Calculated properties

## Na(NH₃)₂NH₂ (space group C222₁)
r2SCAN+rVV10 shifted to the HSE06 gap results
refractive index n_a at 589 nm: 1.56
refractive index n along [010] at λ = 589 nm: 1.65
c-axis refractive index at 589 nm: 1.55

## Cs₂Pb₂ICl₅ (space group Amm2)
r2SCAN+rVV10 shifted to the HSE06 gap results
refractive index n_a at 589 nm: 2.04
refractive index n along [010] at λ = 589 nm: 2.22
c-axis refractive index at 589 nm: 1.99

## C22H40N10O8 (space group P-1)
r2SCAN+rVV10 shifted to the HSE06 gap results
index of refraction at 589 nm along a principal axis tilted 37° from b: 1.59
index of refraction at 589 nm along a principal axis tilted 53° from b: 1.73
refractive index at 589 nm at 42° to the c axis: 1.83

## potassium tetrathiophosphate (space group Pnma)
r2SCAN+rVV10 shifted to the HSE06 gap results
refractive index n_a at 589 nm: 1.99
refractive index n along [010] at λ = 589 nm: 2.00
c-axis refractive index at 589 nm: 1.99

## Rb₂TcI₅Br (space group I4mm)
r2SCAN+rVV10 shifted to the HSE06 gap results
refractive index perpendicular to the c axis at 589 nm: 2.90
c-axis refractive index at 589 nm: 2.71

## C11H14N2O5 (space group P21)
r2SCAN+rVV10 shifted to the HSE06 gap results
refractive index at 589 nm at 12° to the c axis: 1.63
refractive index n along [010] at λ = 589 nm: 1.68
index of refraction at 589 nm along a principal axis tilted 13° from a: 1.70

## Cs₃HI₂ (space group P-3m1)
r2SCAN+rVV10 shifted to the HSE06 gap results
refractive index perpendicular to the c axis at 589 nm: 1.74
c-axis refractive index at 589 nm: 1.76

## K₂NiTe₂ (space group Immm)
r2SCAN+rVV10 shifted to the HSE06 gap results
refractive index n_a at 589 nm: 3.24
refractive index n along [010] at λ = 589 nm: 2.67
c-axis refractive index at 589 nm: 2.12

## NASICON-type cesium zirconium phosphate
r2SCAN shifted to the HSE06 gap results
refractive index perpendicular to the c axis at 589 nm: 1.70
c-axis refractive index at 589 nm: 1.73

## RaNbF₆ (space group C2/m)
r2SCAN shifted to the HSE06 gap results
refractive index at 589 nm at 36° to the c axis: 1.57
refractive index n along [010] at λ = 589 nm: 1.58
index of refraction at 589 nm along a principal axis tilted 47° from a: 1.60

## Ra₃SrPo₄ (space group Cmmm)
r2SCAN shifted to the HSE06 gap with spin–orbit coupling results
refractive index n_a at 589 nm: 3.06
refractive index n along [010] at λ = 589 nm: 3.03
c-axis refractive index at 589 nm: 3.04

## LiPuO₂ (space group P2₁/c)
r2SCAN shifted to the HSE06 gap results
refractive index at 589 nm nearly normal to the bc plane: 2.25
refractive index n along [010] at λ = 589 nm: 2.26
refractive index at 589 nm at 6° to the c axis: 2.38

## Al₃Cm₃Si₃O₁₂N₂ (space group C2)
r2SCAN shifted to the HSE06 gap results
refractive index at 589 nm at 15° to the c axis: 1.90
index of refraction at 589 nm along a principal axis tilted 14° from a: 1.91
refractive index n along [010] at λ = 589 nm: 1.93

## LiPuClF4 (space group C2/m)
r2SCAN shifted to the HSE06 gap results
refractive index n along [010] at λ = 589 nm: 1.60
refractive index at 589 nm at 3° to the c axis: 1.72
refractive index at 589 nm nearly normal to the bc plane: 1.86

## Cs₂Ag₂ThSe₄ (space group C2/m)
r2SCAN+rVV10 shifted to the HSE06 gap results
n(589 nm, E ⊥ ab): 2.48
refractive index n along [010] at λ = 589 nm: 2.64
refractive index n_a at 589 nm: 2.70

## Y₂NBrCl₂ (space group C2/m)
r2SCAN+rVV10 shifted to the HSE06 gap results
index of refraction at 589 nm along a principal axis tilted 27° from a: 2.02
refractive index n along [010] at λ = 589 nm: 2.04
refractive index at 589 nm at 60° to the c axis: 2.07

## Cs₂PbBrCl₃ (space group I4mm)
r2SCAN shifted to the HSE06 gap with spin–orbit coupling results
refractive index perpendicular to the c axis at 589 nm: 2.01
c-axis refractive index at 589 nm: 1.89

## Rb₂In₂As₂O₇ (space group P-3m1)
r2SCAN shifted to the HSE06 gap results
refractive index perpendicular to the c axis at 589 nm: 1.73
c-axis refractive index at 589 nm: 1.69

## Ca₃PbSe₄ (space group Cmmm)
r2SCAN shifted to the HSE06 gap with spin–orbit coupling results
refractive index n_a at 589 nm: 2.84
refractive index n along [010] at λ = 589 nm: 2.80
c-axis refractive index at 589 nm: 2.85

## C₃₆H₃₀As₂N₂O₄Pd (space group P-1)
r2SCAN+rVV10 shifted to the HSE06 gap results
index of refraction at 589 nm along a principal axis tilted 49° from b: 1.84
index of refraction at 589 nm along a principal axis tilted 42° from a: 1.94
refractive index at 589 nm at 50° to the c axis: 1.98

## CaInMoF₆ (space group P-31c)
r2SCAN+U shifted to the HSE06 gap results
refractive index perpendicular to the c axis at 589 nm: 1.68
c-axis refractive index at 589 nm: 1.66

## VWF₆ (space group R-3)
r2SCAN+U shifted to the HSE06 gap results
refractive index perpendicular to the c axis at 589 nm: 0.73
c-axis refractive index at 589 nm: 0.28

## C₁₆H₁₅N₃O₄ (space group P-1)
r2SCAN+rVV10 shifted to the HSE06 gap results
refractive index at 589 nm at 35° to the c axis: 1.54
index of refraction at 589 nm along a principal axis tilted 29° from b: 1.95
index of refraction at 589 nm along a principal axis tilted 39° from a: 2.16

## Mg₄NF₅ (space group C2/m)
r2SCAN shifted to the HSE06 gap results
index of refraction at 589 nm along a principal axis tilted 40° from a: 1.53
refractive index n along [010] at λ = 589 nm: 1.54
refractive index at 589 nm at 24° to the c axis: 1.55